DFT results

formula & symmetry & case & method & remark & reciprocal of the direction-averaged inverse hole effective mass [m₀] \\
\hline
Lu2OS2 & P21/c & at 7.5 GPa & DFT (PBEsol) & - & 0.640 \\
BaMgAg2P2O8 & P-3 & - & mBJ & doubtful & 2.157 \\